Calculated properties

crystal	system	theory	remark	segregation energy at the most stable site, relative to a substitutional site in bulk Cu (negative = favorable segregation) [eV]
Al impurity at the fcc Cu Σ9[1-10](111)/(-1-15) asymmetric tilt grain boundary	area per solute atom of 1.00 nm²	r2SCAN	this method missed its lab check	-0.16